DFT results

rev-vdW-DF2 predicts that the reaction Rh(C2H4)2(acac)* → Rh(CH3C(O)CHC(CH2)O)(C2H4)2* + H* on Rh(111) precovered with 15.9 Zn per nm² (1.57 nm² cell, acac: acetylacetonate) (remark: this method missed its lab check on clean surfaces' barriers; it binds differently on the clean surface) has a ΔEa,app (covered − clean), with gas-phase reference states of 2.73 eV.

r²SCAN+rVV10//rev-vdW-DF2 predicts that the reaction HI* → H* + I* on Ru(0001) precovered with 2.5 acac per nm² (1.59 nm² cell, acac: acetylacetonate) (remark: the same calculation in rev-vdW-DF2 missed its lab check on clean surfaces' barriers; the layer rearranges into a higher form than its reference, and a lower one may exist; a lower path, on which other bonds change too, may exist; the clean surface's value is doubtful; the saddle is mainly another motion than the bond's breaking; it binds differently on the clean surface; the clean surface's cell may differ in width) has a ΔEa,app (covered − clean), with gas-phase reference states of 0.75 eV.

rev-vdW-DF2 gives the reaction Mo((CH3)3CN)2(N(CH3)2)2* → Mo(CH3C(CH2)(CH3)N)((CH3)3CN)(N(CH3)2)2* + H* on Mo(110) precovered with 5.7 CH3 per nm² (1.75 nm² cell) (remark: this method missed its lab check on clean surfaces' barriers; getting through the layer probably has a higher barrier; it binds differently on the clean surface) a ΔEa,app (covered − clean), with gas-phase reference states of 4.02 eV.

optB88-vdW//rev-vdW-DF2 gives the reaction CH3CH(CH3)OH* → CH3CH(CH2)OH* + H* on Ir(111) precovered with 1.9 (EtCp) per nm² (1.61 nm² cell) (remark: the same calculation in rev-vdW-DF2 missed its lab check on clean surfaces' barriers; it binds differently on the clean surface; the clean surface's cell may differ in width) a ΔEa,app (covered − clean), with gas-phase reference states of 0.25 eV.